Calculated properties

Calculations on an ordered monolayer of the silanetriol C12H28O3Si (O-H* + R-Si(OH)3 → O-Si(OH)2R* + H2O, R = dodecyl) on β-Si3N4(0001) surface with 6.0 OH/nm² and 6.0 NH/nm² (2 molecules per nm², 1 per cell) with rev-vdW-DF2 (remark: the silanes aren't cross-linked) yield a number of gauche bonds in the tails of 0 per cell, a mean number of bonds to the surface of 1 per molecule and a bond length from the molecule's Si to the surface's O of 1.65 Å.

Calculations on randomly placed Al vacancies in Al2Y (Fd-3m) (5.9 per 100 lattice sites, or 9% of the Al sites) with DFT (PBEsol) yield a typical distance from Y to the nearest Y of 3.34 Å, a typical distance from Y to the nearest Al of 3.20 Å and a typical distance from Al to the nearest Al of 2.74 Å.

With harmonic transition-state theory on optB88-vdW//rev-vdW-DF2, we obtain for the reaction AlH(CH2CHCH2)* → Al(CH2CHCH2)* + H* on Al/Rh-terminated RhAl(110) (remark: the same calculation in rev-vdW-DF2 missed its lab check on barriers) a log10 of the forward rate constant in s⁻¹ (200 °C) of 12.9, a log10 of the forward rate constant in s⁻¹ (300 °C) of 12.9, a log10 of the forward rate constant in s⁻¹ (400 °C) of 13.0 and a log10 of the backward rate constant in s⁻¹ (300 °C, per site at unit coverages) of 12.4.

Calculations on scission of SiCl3* into SiCl2* and Cl* on Si-terminated MnP-type RhSi(011) (cell axes ordered b < a < c) with rev-vdW-DF2 (remark: not checked against measurements) yield a reaction energy (each species adsorbed separately) of -0.65 eV.

With DD-r²SCAN, we obtain for Os on Zr's site in monoclinic ZrO2 (P21/c) (net spin 2 μB at charge 0 and 1 μB at charge -1) (remark: such values missed their lab check) a relaxation energy (charge 0, from the geometry of charge -1) of 0.88 eV, a Huang Rhys factor (charge 0, from the geometry of charge -1) of 16, an effective phonon energy (charge 0, along the 0/-1 configuration coordinate) of 49 meV, a relaxation energy (charge -1, from the geometry of charge 0) of 0.88 eV, a Huang Rhys factor (charge -1, from the geometry of charge 0) of 16 and an effective phonon energy (charge -1, along the 0/-1 configuration coordinate) of 47 meV.

With PBEsol ΔSCF on HSE06 geometries, we obtain for an O atom (bonded to 2 Si at 1.63 Å with an angle of 163°; 3.3 Å from the defect's centre; 2.2 Å into the amorphous SiO2 from the interface) at a Si dangling bond (backed by three Si) with added F (charge 0; at the interface) in a stack of SiO2/Si(001) interface (remark: atoms' shifts narrowly missed their lab check; one small model of the interface) a core-level O 1s binding-energy shift (relative to the mean line inside the amorphous SiO2 without the defect) of -0.14 eV, an initial-state part of the O 1s shift (relative to the mean line inside the amorphous SiO2 without the defect) of 0.21 eV and a final-state (screening) part of the O 1s shift (relative to the mean line inside the amorphous SiO2 without the defect) of -0.35 eV.

With CCSD(T)//ωB97X-D3(BJ), we obtain for the gas-phase dissociative electron attachment e⁻ + MeNHNH2 → CH3NNH2⁻ + H (parent molecule: methylhydrazine) (remark: not checked against measurements) a thermochemical threshold energy at 0 K of 3.40 eV.

Calculations on an In atom (neighbours O at 2.05, 2.13, 2.13, 2.17 and 2.19 Å; nearest metal Zn at 2.91 Å) in amorphous In-Ga-Zn oxide (In:Ga:Zn = 1:3:6) (defect-free, quenched sample 1) with DFT (r2SCAN) (remark: not checked against measurements; a learned potential made the glass) yield an initial-state In 1s binding-energy shift (relative to its element's mean in the defect-free film) of -0.09 eV.

With optB88-vdW//rev-vdW-DF2, we obtain for the reaction 2 Ru(Me-amd)2(CO)2(g) + 3 SiH2I2(g) → Ru2Si3(s) + 4 CH3NCCH2(g) + 4 HCN(g) + 4 CO(g) + 9 H2(g) + 3 I2(g) (Me-amd: N,N'-dimethylacetamidinate) (remark: this method missed its lab check, putting depositions too far uphill) an electronic reaction energy of 18.51 eV, a reaction free energy with each gas at 1 bar (200 °C) of 3.77 eV, a reaction free energy with each gas at 1 bar (300 °C) of 1.18 eV and a reaction free energy with each gas at 1 bar (400 °C) of -1.41 eV.

Calculations on solid Ga2(NEt2)2H4 (molecular crystal, space group P21/c, 2 formula units per primitive cell, hypothetical packing copied from the Al analogue) with rev-vdW-DF2 yield a mean Ga-N bond length of 2.030 Å, a shortest intermolecular H-H contact of 2.16 Å, a shortest intermolecular C-H contact of 2.95 Å, a shortest intermolecular C-C contact of 3.97 Å and a shortest intermolecular Ga-C contact of 4.14 Å.

With DFT (r2SCAN), we obtain for an O atom (bonded to 3 In; 2.67 Å from the defect) at interstitial H (charge -1; as a hydroxyl; nearest metals In at 2.3 Å, Zn at 2.4 Å, In at 2.5 Å, Zn at 2.5 Å and In at 2.7 Å) in amorphous In-Ga-Zn oxide (In:Ga:Zn = 4:1:1) (remark: not checked against measurements; a learned potential made the glass; it may ionize in a larger cell; metals trap two of the electrons, and in HSE06 such forms are almost never as stable as charge +1; without the cell's charged background, about 0.2 eV higher per unit of positive charge; with the core hole its sign may differ) an initial-state O 1s binding-energy shift (relative to its element's mean in the defect-free film) of -0.45 eV and an initial-state O 1s binding-energy shift (relative to the same atom without the defect) of -0.19 eV.

Calculations on an O atom (bonded to 1 In, 1 Ga and 1 Zn; 3.26 Å from the defect) at an O vacancy (charge +2; the missing O was bonded to 1 In, 1 Ga and 1 Zn; nearest metals Zn at 2.4 Å, In at 2.5 Å, Ga at 2.7 Å, Zn at 3.0 Å and In at 3.2 Å) in low-density a-InGaZnO4 (ρ = 5.53 g/cm³) with LAK on r²SCAN geometries (remark: such values missed their lab check; a learned potential made the glass) yield a quadrupole coupling C_Q of ¹⁷O of 5.22 MHz.

With RPBE ΔSCF on r²SCAN+rVV10 geometries, we obtain for a Cl atom (bonded to Al and 2 Ru of the surface) of reacted TiCl4 (split into Cl3Ti (on Al and Ru) and Cl (on Al and Ru)) on clean (110)-oriented RuAl surface (coverage 1.00 per nm²) (remark: its lab check passed, but had no case like this; other products may be lower) a core-level Cl 2p3/2 binding energy (from the Fermi level, calibrated to one measured line) of 198.89 eV.

Calculations on an ordered alloy with As substituting for 1 of 8 Si atoms in Si (#227) (neutral Si7As cell of symmetry P-43m, in tension along [111], other stresses relaxed) with DFT (r2SCAN) yield a true tensile stress (at 1% tensile strain) of 1.19 GPa, a true tensile stress (at 2.5% tensile strain) of 2.96 GPa, a true tensile stress (at 5% tensile strain) of 6.03 GPa, a true tensile stress (at 7.5% tensile strain) of 9.17 GPa, a true tensile stress (at 10% tensile strain) of 11.5 GPa and a true tensile stress (at 12.5% tensile strain) of 12.9 GPa.

Calculations on gaseous CH3Si(O)(CH3)OSi(CH3)2OCH3 with ωB97M-V//ωB97X-D3(BJ) (remark: not checked against measurements) yield an adiabatic ionization energy (the cation is rearranged) of 4.80 eV.

Calculations on the gas-phase dissociative ionization e⁻ + ZnCl2(SMe2) → ZnCl2 + Me2S⁺ + 2 e⁻ with B2GP-PLYP-D3(BJ)//ωB97X-D3(BJ) (remark: not checked against measurements) yield a thermochemical threshold energy at 0 K of 9.33 eV.

Calculations on Mo3B2 (#127) (r2SCAN structure) with r²SCAN + SOC + Boltzmann transport with a constant relaxation time (remark: the same calculation in r2SCAN missed its lab check on Hall coefficients for a constant mean free path) yield an ordinary weak-field Hall coefficient at 295 K (negative if electron-like) (field along a) of -1.31 ×10⁻¹⁰ m³/C, an ordinary weak-field Hall coefficient at 295 K (negative if electron-like) (field along c) of -2.38 ×10⁻¹⁰ m³/C and an ordinary weak-field Hall coefficient at 295 K (negative if electron-like) (averaged over directions) of -1.66 ×10⁻¹⁰ m³/C.

With rev-vdW-DF2//r²SCAN+rVV10, we obtain for the ligand transfer Cl* + H(Me2amd) → Me2amd* + HCl (Me2amd = N,N'-dimethylacetamidinate), which hands Me2amd to a top Cu atom (originally bonded to 4 Cl) on CuCl2 surface with (001) orientation (1.67 nm² cell) (remark: r2SCAN+rVV10 missed its lab check on barriers; a higher saddle may lie on the way; a lower magnetic state may exist; a lower path may exist; a surface atom is also pulled from its site; its electronic state is in doubt; the product has a lower form; the saddle may be that of another motion) an overall barrier (largest rise from any state to a later one, desorption included) of 1.74 eV.

Calculations on the reaction O-SiMe2(NMe2)* + iPrOH → O-SiMe2(OiPr)* + HNMe2 (co-reactant's ligand exchange; following O-H* + SiMe2(NMe2)2 → O-SiMe2(NMe2)* + HNMe2; the grafted Si is bonded to one O of the surface) on α-cristobalite SiO2(101) with 4.9 Q3 silanols (single Si-OH) per nm² (1.63 nm² cell) with HSE06-D3(BJ)//r²SCAN+rVV10 (remark: r2SCAN+rVV10 missed its lab check on barriers; a higher saddle may lie on the way) yield an activation barrier (from the adsorbed state) of 1.56 eV, a transition-state energy (relative to the separated reactants) of 0.61 eV and a reverse barrier (from the adsorbed products) of 1.40 eV.

With DFT (r2SCAN), we obtain for an In atom (bonded to 4 O and 1 H; to 5 O without the defect; 1.87 Å from the defect) at an O vacancy holding two H (charge 0; as two H on metals; the missing O was bonded to 2 In and 2 Zn; nearest metals In at 2.1 Å, Zn at 2.2 Å, Zn at 2.3 Å, In at 2.3 Å and Zn at 3.3 Å) in indium zinc oxide (amorphous, 2 In per 1 Zn) (remark: not checked against measurements; a learned potential made the glass; with the core hole its sign may differ) an initial-state In 1s binding-energy shift (relative to its element's mean in the defect-free film) of 0.37 eV and an initial-state In 1s binding-energy shift (relative to the same atom without the defect) of 0.19 eV.

With ωB97M-V//ωB97X-D3(BJ), we obtain for the gas-phase dissociative electron attachment e⁻ + MgH(OEt) → Mg(OEt) + H⁻ (remark: not checked against measurements) a thermochemical threshold energy at 0 K of 2.33 eV.

Calculations on the reaction Al(CH3CH(CH2)CH3)(CH3CH(CH3)O)* → Al(CH3CH(CH2)CH3)* + CH3CH(CH3)O* on Al-terminated Al3Ti(110) with rev-vdW-DF2 (remark: this method puts whole depositions too far uphill) yield a reaction energy (each species adsorbed separately) of 0.39 eV.

With HSE06 on r²SCAN geometries, we obtain for a Zn atom (bonded to 4 O; 2.63 Å from the defect) at interstitial H (charge +1; as a hydroxyl; nearest metals Zn at 2.6 Å, In at 2.7 Å, Zn at 2.8 Å, In at 2.9 Å and In at 3.2 Å) in amorphous In-Zn oxide (In:Zn = 5:1) (remark: such values missed their lab check; a learned potential made the glass) a quadrupole coupling C_Q of ⁶⁷Zn of -16.6 MHz.

With ωB97X-D3(BJ), we obtain for gaseous SiH2(nBu)⁺ (singlet, cation of: butyldihydridosilicon) a Si-H distance (center to ligand) of 1.470 Å, a Si-C distance (center to ligand) of 1.841 Å, a smallest C-Si-H angle of 120 degrees, a largest C-Si-H angle of 121 degrees and a H-Si-H angle of 115 degrees.

With r²SCAN+rVV10, we obtain for a bilayer of α-In2Se3 (fourfold side down) on α-In2Se3 (fourfold side up) in AcBbA CbBaC stacking (sites lettered from the bottom, anions in capitals) (remark: not checked against measurements) an energy relative to AcBbA BaAcB stacking of -0.95 meV per unit cell, an interlayer spacing between the facing atomic planes of 3.100 Å, an interlayer shear mode of rigid layers of 12.3 cm-1 and an interlayer breathing mode of rigid layers of 20.1 cm-1.

With PBEsol on r²SCAN+rVV10 geometries, we obtain for w-Al0.833Zn0.083Hf0.083N with a 180° domain wall on (10-10) (the zigzag inversion boundary IDB*, one random arrangement of 216 sites) (remark: not checked against measurements) a wall energy of 207 mJ/m² and a mean barrier for the wall to move one step, held flat of 334 mJ/m².

Calculations on aqueous-phase scission of the silicon–carbon bond in Si(NH2)3-CH2SiH3 (a molecular model for SiCN) by HF (3 further explicit waters, etchant at 1 mol/L, associative path) with r²SCAN-D4/SMD//B3LYP-D4 (remark: this method missed its lab check) yield a Gibbs energy of the product complex relative to the separated reactants (25 °C) of -134.7 kJ/mol.

With DFT (r2SCAN), we obtain for antipolar HfO2, orthorhombic, SG 61 (Pbca) (clamped to the polar phase's (001) plane at -2% biaxial strain, in its own lowest orientation) (remark: not checked against measurements) an energy relative to the polar Pca21 film of -45.3 meV per formula unit.

With ωB97M-V/SMD//B3LYP-D4, we obtain for the aqueous cleavage of the Si-Si bond of Si(SiH3)2(OH)-SiH3 (a cluster model of silicon) by F⁻ (no further explicit waters, etchant at 1 mol/L, associative path) (remark: this method missed its lab check; with so few waters the separated reactants lie too high, so the etchant seems too reactive) a gas-phase electronic part of the Gibbs energy barrier at 25 °C of 38.5 kJ/mol, a continuum solvation part of the Gibbs energy barrier at 25 °C of -3.2 kJ/mol, a zero-point part of the Gibbs energy barrier at 25 °C of -5.9 kJ/mol, a thermal enthalpy part of the Gibbs energy barrier at 25 °C of -0.4 kJ/mol and an entropic (-TΔS) part of the Gibbs energy barrier at 25 °C of -1.3 kJ/mol.

Calculations on the gas-phase dissociation RhCp(CO)(PF3)⁺ → RhCp(CO)⁺ + PF3 with ωB97M-V//ωB97X-D3(BJ) (remark: not checked against measurements) yield a dissociation energy at 0 K of 1.67 eV.

Calculations on GeH4 on the bare tantalum (110) surface (coverage 0.81 per nm², reacted: split into GeH (on Ta) and 3 × H (on Ta), 3 Ge-H bonds opened) with RPBE (remark: the same calculation in r2SCAN+rVV10 missed its lab check) yield a reactive adsorption energy from the gas (negative if exothermic) of -4.26 eV.

With r²SCAN+rVV10//rev-vdW-DF2, we obtain for scission of surface-bound CHNH into surface-bound CH and NH on Ir(111) (remark: the same calculation in rev-vdW-DF2 missed its lab check) an activation barrier from the adsorbed reactant of 1.42 eV.